Computed values

- amorphous InGaZnO4 with 6.9 OH per nm², band of the antisymmetric Mo-O stretch of O bonded to Ga and Mo (mixed with the Ga-O stretch of O bonded to Ga and Mo; one mode per cell) at the reacting site after the step O-H* + O-MoO2Cl* → (O)2MoO2* + HCl (earlier: MoO2Cl2 binds at O-H and loses Cl as HCl), 1.2 nm² cell: r2SCAN+rVV10 (remark: such values missed their lab check in r2SCAN+rVV10; one small patch, and a learned potential made the glass; the product may have lower forms) harmonic wavenumber 761 cm-1, harmonic wavenumber with D in place of H 760 cm-1
- ordered Hf₀.₅Zr₀.₅O₂ (P2₁), Crᵢ, alloy with ordered site occupancies: r2SCAN with HSE06 band edges (remark: a lower state may be missing) zero phonon line (hole capture at charge +2) 3.45 eV, relaxation energy (hole capture at charge +2) 0.96 eV, mean phonon energy (hole capture at charge +2) 63 meV, lower bound on the Huang Rhys factor (hole capture at charge +2) 15.2, classical barrier to nonradiative capture (hole capture at charge +2) 1.60 eV, emission width at 300 K (hole capture at charge +2) 0.63 eV
- dehydrated surface of amorphous SiO₂ with strained, exposed silicon sites and free OH groups at 1.4 nm⁻², band of the antisymmetric Si-C stretch of CH3 bonded to Si (mixed with the rock of CH3 bonded to Si; 2 modes per cell) at the reacting site after the step O-H* + SiMe3(NMe2) → O-SiMe3* + HNMe2, lateral cell size 1.5 nm²: rev-vdW-DF2 (remark: such values missed their lab check in r2SCAN+rVV10; one small patch, and a learned potential made the glass; the product may have lower forms) harmonic wavenumber (intensity-weighted mean) 676 cm-1
- TiTaN2 (I41/amd), Mn migration by the vacancy mechanism, an ordered alloy, on N's site, paired with a vacancy of N: r2SCAN Bader charge of Mn (at the transition state) -0.70 e, magnetic moment of Mn (at the transition state) 0 μB, relaxation volume (at the transition state) 12.8 Å³, shortest Mn-N distance (at the transition state) 1.88 Å, shortest Mn-Ti distance (at the transition state) 2.15 Å, shortest Mn-Ta distance (at the transition state) 2.31 Å
- monolayer MoS₂, one impact of a neutral 5 eV F atom, incident along the normal, aimed at a point 0.1 Å from the highest Mo atom, on a line that passes 1.77 Å from S at the top and 1.80 Å from S at the top, slab at 0 K: r2SCAN molecular dynamics (remark: one trajectory, not a mean) kinetic energy of the atoms that stay (at the run's end, after 678 fs) 2.29 eV, gain in potential energy (at the run's end, after 678 fs) 1.22 eV, energy carried off by the damping that stands for the surrounding solid (at the run's end, after 678 fs) 1.40 eV
- alpha-aluminum oxide, Ca_Al–Hf_Al complex, most stable geometry for each charge state: HSE06 (remark: not checked against measurements) lowest principal value of the elastic dipole (positive if it expands the crystal) (charge 0) 27.7 eV, middle principal value of the elastic dipole (positive if it expands the crystal) (charge 0) 40.2 eV, highest principal value of the elastic dipole (positive if it expands the crystal) (charge 0) 40.2 eV
- CH₂CH₂OH adsorbate on Ru(0001) precovered with acetylacetonate (acac) at an areal density of 2.5 nm⁻², 1.59 nm² cell, acac: acetylacetonate: rev-vdW-DF2 (remark: this method missed its lab check on clean surfaces; the clean surface's cell may differ in width) change in adsorption energy from the clean surface (positive if weaker) 0.49 eV
- thermal ALD of MoSi2 on Mo/Si-terminated tetragonal MoSi2(110) from Mo(N(CH3)2)4, then Si2Cl6, then H2, doses: 10 Pa for 2 s then 100 Pa for 10 s then 100 Pa for 10 s, with 5 s purges: a mean-field microkinetic model on optB88-vdW//rev-vdW-DF2 (worse than guessing on published processes) (remark: this model missed its lab check; growth from the precursor alone may be false; the model has no sink for the precursor's carbon, so any that stays limits growth; some by-products' volatility is assumed; no growth of MoSi2, with solid Si3N4 favoured; that may be false, as this functional puts deposition too far uphill) net Mo growth per cycle (100 °C) 0.00 atoms/nm², net Si growth per cycle (100 °C) 0.00 atoms/nm²
- Al(CH₃)₂F* → Al(CH₃)₂* + F* on the Al-terminated D0₂₃ ZrAl₃(110) surface: rev-vdW-DF2 Al-F distance in the transition state (breaking bond) 3.26 Å, magnitude of the transition state's imaginary frequency (rigid slab) 80 cm-1, net Bader charge on the adsorbate in the transition state -1.42 e, zero-point correction to the forward barrier -0.03 eV
- InN (hexagonal, P63mc) with 6.25% O occupancy on the N site (2.0×10²¹ cm⁻³), periodic neutral impurities, r2SCAN lattice of the undoped host, spin-orbit coupling neglected: r2SCAN (remark: the same calculation in HSE06 missed its lab check) rise of the absorption edge (undoped host with as many electrons in rigid bands) 2.332 eV, optical effective mass (undoped host with as many electrons in rigid bands) 0.576 m_e, unscreened plasma energy (undoped host with as many electrons in rigid bands) 2.19 eV
- clean wurtzite ZnO(10-10), F atom (in F5W; bonded to W, and to Zn of the surface) of the adsorbed product of the step WF6 → WF5* + F*, θ = 0.75 nm⁻²: HSE06 ΔSCF on r2SCAN+rVV10 geometries (remark: not checked against measurements; the product may have lower forms; less sure, as electrons probably drifted into a level that the hole pulls down) core-level F 1s binding-energy shift (relative to F bonded to W in gaseous WF6) -2.17 eV
- MgZn7Se8 (F-43m), Ni on Mg's site, an ordered alloy: HSE06 distance from the Ni atom to its nearest neighbour, Se (charge 0) 2.42 Å, displacement of the Ni atom from the lattice site (charge 0) 0.10 Å, distance from the Ni atom to its nearest neighbour, Se (charge -1) 2.40 Å, displacement of the Ni atom from the lattice site (charge -1) 0.07 Å
- single Cl atom inserted into amorphous Ti₃₅Al₁₅N₅₀, mean of the supercells, without zero-point correction: RPBE on rescaled r2SCAN geometries (remark: not checked against measurements; the glass itself settled at a site, which makes this unsure; a cell of the glass isn't fully settled; a most stable site has a host atom moved to another place, and a lower one may have been missed; a site's energy may be too low, if the glass itself settled; a learned potential made the glass) solution energy at the most stable site (per atom, from Cl2 gas) -1.19 eV
- the reaction Ru(cyclo[CCHCHCHCH])(Cp)* → Ru(Cp)* + cyclo[CCHCHCHCH]* on Al/Ru-terminated RuAl(110): harmonic transition-state theory on optB88-vdW//rev-vdW-DF2 (remark: the same calculation in rev-vdW-DF2 missed its lab check on barriers; the barrier may be too low, as DFT didn't follow the whole path) log10 of the backward rate constant in s⁻¹ (300 °C, per site at unit coverages) 8.0
- cobalt (P6₃/mmc), freestanding 1.7-nm-thick (10-10)-oriented thin film, 16 atomic layers, both surfaces Co-terminated and cleaved 0.71 Å above the next layer, T = 300 K, transport along [0001]: PBEsol (remark: not checked against measurements) ballistic conductance per width (Fermi level shifted by -0.2 eV) 22.4 G₀/nm, ballistic conductance per width (Fermi level shifted by -0.1 eV) 22.5 G₀/nm, ballistic conductance per width (Fermi level shifted by +0.1 eV) 23.9 G₀/nm, ballistic conductance per width (Fermi level shifted by +0.2 eV) 24.2 G₀/nm
- clean Cu(100), N atom (bonded to N, and to 2 Cu of the surface) of intact adsorbed N2O, θ = 0.99 nm⁻²: RPBE ΔSCF on r2SCAN+rVV10 geometries (remark: at best metastable, as a reacted form is lower) core-level N 1s binding energy (from the Fermi level, calibrated to one measured line) 397.32 eV